DFT results

La3SrTe4 in Cmmm by TM → calculated band gap 0.00 eV
triclinic CaGe2O5, at 3 gigapascals by r²SCAN → calculated band gap 3.53 eV
CZTS in Pmn21, (010) biaxial strain, ε = +1.2% by HSE → calculated band gap 1.36 eV
NiNa2O3 in C2/m by HSE → calculated band gap 2.43 eV
Mg3Ir4Fe in P4/mmm by HSE → calculated band gap 0.00 eV
GaAl2P2As in I4mm, (110) biaxial strain, ε = +1% by HSE → calculated band gap 0.00 eV
ordered HfS0.5Se0.5Te in Pmm2, at 2 gigapascals by HSE → calculated band gap 0.00 eV
SnCoLa5 in P4/mmm by HSE → calculated band gap 0.00 eV
FeCu4Si2S7 in C2 by PBE0-1/3 (remark: not the ground state) → calculated band gap 3.95 eV
Mg2SO4 in P2/c by LDA+U → calculated band gap 0.94 eV
AlNiPdHf in F-43m by HISS → calculated band gap 0.00 eV
B-tantalum pentoxide, [100] axis strained uniaxially by -1.5% by HSE → calculated band gap 4.77 eV [experimental value: Ta2O5 (phase not stated): band gap = 4.0 eV (n-type)]
MgBaO2 in P4/nmm by HSE → calculated band gap 4.23 eV
ZnBe4Te5 in I-4m2 by HSE → calculated band gap 2.65 eV
AlTlZn2Cl4 in Cm, with the lattice vectors of Hg2TlAlCl4 by B1WC → calculated band gap 1.55 eV
ordered Cs1.5Na1.5Bi in P3m1 by HSE → calculated band gap 0.20 eV